First-principles data

crystal	space group	case	functional	computed electronic band gap [eV]	expt.
Al2O3	R3m	-	DFT-HSE06	6.07	Al2O3 (α, R-3c): band gap = 8.8 eV (direct)
ZnS	P6₃mc	-	DFT-HSE06	3.29	ZnS (phase not stated): band gap = 3.54 eV (bulk)
Zn₄B₆O₁₃	I4̄3m	-	an optimally tuned hybrid with spin-orbit coupling	7.08	band gap = 5.8 eV
Cs₂Hf₃O₆(O₂)	P2₁/m	-	r²SCAN0	3.43	-
HfNb₅InSb	Pmm2	-	DFT-r2SCAN	0.00	-
Li₃Ti₄Ni₄In₃Sn	R3m	-	HSE06 with spin-orbit coupling	0.72	-
AgSn₂SbTe₂Se₂	Cmmm	-	DFT-HSE06	0.00	-
GeSi₃C₄	Pmn2₁	-	DFT-HSE06	3.23	-
Nb₂SeS	P6̄m2	-	DFT-r2SCAN	0.00	-
MnFe₂TiO₆	R3	-	r²SCANh	1.64	-
Cs4CdPdTe4	Ibam	-	DFT-HSE06	1.60	-
Cs3AsTe3	P213	-	r²SCAN+rVV10	1.70	-
CoAlO₃	R3c	-	DD-r²SCANH	3.83	-
SnGeSb₂Te₂	P3m1	-	r²SCAN+rVV10	0.00	-
HfW₂O₈	P3̄m1	start: r²SCAN	GW (G₀W₀@r²SCAN)	6.33	-
SrHg3Ti4O12	Im-3	-	DFT-HSE06	3.06	-